DFT results

- HfZrO4 (P-4m2): Miller's rule for second-harmonic generation (r2SCAN's χ⁽²⁾, scaled to HSE06's gap) phase-matched effective d at 1064 nm in the best direction 0.74 pm/V
- PrNi (Cmcm): a learned potential, Reuss's bound at 300 K, on a structure that the potential relaxed and DFT didn't Reuss bulk modulus at 300 K by a learned potential 67.8 GPa
- Nb5W3 (P4/mmm): DFT (r2SCAN) ratio of the second-greatest to the greatest of the three principal plasma energies 1, share of sunlight that a flat surface absorbs 33 %, transmittance of daylight through a film 200 nm thick 0.00 %, plasmonic quality −ε1/ε2 at 555 nm 0.07, reflectance at 555 nm 57 %, contrast of the reflectance between polarisations at 555 nm 0 points
- Ca5CuPb3 (P63/mcm): DFT-PBEsol formation energy -0.5 eV/atom
- BiPd2Po (P-6m2, #187): DFT (r2SCAN) root-mean-square Fermi velocity 8.18 10⁵ m/s, plasma frequency along a 5.97 eV, plasma frequency along b 5.97 eV, plasma frequency along c 5.35 eV
- La2Ti2O7 (Cmc21): the Bethe-Salpeter equation for an X-ray absorption spectrum (on r2SCAN's bands) (remark: at one of O's 7 sites) cross-section at the first peak of the O K edge by the Bethe-Salpeter equation 1.45 Mb
- CaNbO3 (Pnma), (010) surface: DFT (r2SCAN) surface energy 1.3 J/m2
- ordered Ga1.75Al0.25O3 (P-1, #2): DFT (r2SCAN) shear modulus 84 GPa, Young's modulus 218 GPa
- strontium orthoborate (R-3c, #167), temperature: 300: Boltzmann equation in the hybrid HSE06 mean width of the phonons, as a share of their frequency, at 300 K by the Boltzmann equation in HSE06 8.57 %
- B2 ScZn, gap: HSE06, wavelength: 193, period: 100, width: 30, height: 150: r2SCAN, with independent particles film's refractive index n at 193 nm 1.37, film's extinction coefficient k at 193 nm 2.88
- B2O6ScY (R-3, #148): r2SCAN, of the electrons alone, at long wavelengths birefringence 0.086, refractive index 1.841
- KO8P2Ta (P21/c, #14): DFT (r2SCAN) net magnetic moment 0.0 μB/atom
- double perovskite tricalcium tungstate, temperature: 300: hybrid DFT (HSE06) lattice thermal conductivity along c at 300 K by the Boltzmann equation in HSE06 2.31 W/(m K)
- Ga3LiMg3 (Cmcm, #63), (001) facet: DFT (r2SCAN) surface energy 0.6 J/m2
- Ag2BeSe4Si (I-4, #82): DFT (r2SCAN) density 5.29 g/cm³, energy above competing phases 17 meV/atom, cohesive energy 3.52 eV/atom
- strontium nitride (Ia-3, #206), (332) facet: r2SCAN+rVV10 (remark: may be polar) surface energy 0.8 J/m2
- Cd7Pt4Sr3 (C2/m, #12): DFT (r2SCAN) volume 23 Å³/atom
- cubic perovskite O3PaRb, (100) facet: DFT (r2SCAN) (remark: may be polar) surface energy 1.4 J/m2
- OsSbSe (P21/c, #14): DFT (r2SCAN) volume 20 Å³/atom
- L10 FeNi (P4/mmm, #123): DFT (r2SCAN) largest atomic moment 2.95 μB, magnetisation 1.84 T, size of the spin polarisation at Fermi level 55 %, lead of parallel spins over the best other order 136 meV per magnetic atom; vs lab value: Fe0.5Ni0.5 (alloy, Fm-3m): ordered moment 2.6 μB (for Fe, neutron diffraction and magnetometry); FeNi (fcc, Fm-3m): saturation magnetisation 1.6 T
- AgCu2SbSe4 (I-4), (110) surface: DFT (r2SCAN) surface energy 0.3 J/m2
- Ni11O13Zn2 (Immm, #71): r2SCAN+U volume 9 Å³/atom
- HgSnTe4Tl2 (I-42m, #121): perturbation theory (r2SCAN) electronic permittivity, as AMSET was given it 13.6
- In2S9Sb4 (P-3c1, #165): HSE06+D3 computed band gap 0.6 eV
- Ag5Au4Sn (P-1): linear response in r2SCAN electron-phonon coupling λ 0.35
- In2Mg3S6 (R3, #146): TASK computed excess of the least direct gap over the band gap in TASK 0.00 eV
- AlBCu2Se4 (I-4, #82): r2SCANh (remark: without LO-TO splitting) highest zone-center phonon frequency 555 cm-1
- BaCaP2Zn (Cmc21, #36): DD-r2SCANH with spin-orbit coupling computed band gap 1.4 eV
- N3Y4 (R-3m, #166): linear response in r2SCAN electron-phonon coupling λ 0.21
- Ni3P3Ti2 (Pnma, #62), (102) facet, no spin: DFT (r2SCAN) work function 4.0 eV
- ordered AlSb0.125P0.875 (F-43m, #216), (331) facet: DFT (r2SCAN) (remark: may be polar) surface energy 1.2 J/m2
- Ba3Ca4 (I4/mmm, #139), (110) facet: DFT (r2SCAN) surface energy 0.4 J/m2